When the (11-20) Ag1 Au1 Pt2 Sc4 surface (R-3m, #166) (thickness t = 9.3 Å) is calculated with r2SCAN meta-GGA, the surface energy is 1.25 J/m2.
We ran HISS on the (11-20) As1 Au1 La1 surface (P3m1, #156) (thickness t = 4.4 Å) (remark: doubtful: it includes the strain energy of another functional's geometry) and found that its surface energy is 0.94 J/m2.